According to PET-MAD-S 1.6 (machine-learned potential), ScPtSn (P63mc) has a shear modulus (Hill average) of 36.96 GPa, a Young's modulus (Hill average) of 98.39 GPa, an elastic constant C11 of 187.8 GPa, an elastic constant C12 of 119.5 GPa, an elastic constant C13 of 69.03 GPa and an elastic constant C33 of 88.88 GPa.
At the BEEF-vdW level, Cd$_3$Ga$_3$As$_3$SeS$_2$ (Cm) (remark: doubtful: the gap is so narrow that the bands may be crossed or inverted) shows a calculated smallest direct gap of 0.143 eV.